Simulation summary

Q: What does r2SCAN give for Ti₃Ni₄Ge₄ (Immm, #71)?
A: The DOS within ~0.4 eV of EF is 0.551 states/eV per atom.

Task: estimate the HSE06 result for neutral hafnium on the vanadium site (site 2 of 2) in HfV₃C₄ (R-3m, #166) (32-atom cell).
Answer: DOS within ~0.4 eV of EF 0.332 states/eV per atom

Task: estimate the rVV10 result for a neutral Pt vacancy (site 2 of 2) in SnPt3Se8 (P-3m1) (36-atom cell).
Answer: DOS within ~0.4 eV of EF 0.394 states/eV per atom

Task: estimate the PBEsol result for IrSn₂ (Fm-3m, #225).
Answer: DOS within ~0.4 eV of EF 0.435 states/eV per atom